DFT (r2SCAN) predicts that the (100) surface plane of RhMn3N antiperovskite has a specific surface energy of 1.59 J m-2.
hybrid DFT (HSE06) gives MgLi2GeTe4 (space group I-4) a calculated Eg (direct) of 2.14 eV and a bandgap calculated with spin–orbit coupling (SOC) of 1.68 eV.
r2SCAN+DMFT at 600 K with J = 0.4 eV and a fixed double counting, paramagnetic gives Co4Fe (space group I4/m) (j: 0.4, double counting: fixed, bands: r2scan, kelvin: 600) an Eg (DMFT, paramagnetic) of 0.0 eV, a maximum persistent local magnetic moment along one axis in the paramagnetic state (DMFT) of 0.97 μB and a largest equal-time local moment along one axis in DMFT of 1.87 μB.
DFT (r2SCAN) gives Co9Ge4B2 (space group I-42m) a maximum atomic magnetic moment μ_max of 0.94 μB, a μ0M of 0.50 T, a Fermi-level spin polarization magnitude of 14 % and an energy of the lowest non-ferromagnetic order relative to the ferromagnetic state of 20 meV per magnetic atom.
DFT (r2SCAN) gives the (021) surface plane of Y3Si (space group Pnma) a specific surface energy of 1.16 J m-2.
r2SCAN+U predicts that Cu3Co3Te2O12 (space group R-3) has a modulus of elasticity in shear of 70 GPa and an elastic modulus of 183 GPa.
hybrid DFT (HSE06) predicts that NaLaO2 (space group I41/amd) has a calculated Eg (direct) of 4.55 eV, a volumetric mass density of 4.91 g/cm^3 and an E_hull (compound itself excluded from the hull) of -65 meV/atom.
hybrid DFT (HSE06) gives Ir3Si (space group I4/mcm) a calculated bandgap energy of 0.00 eV.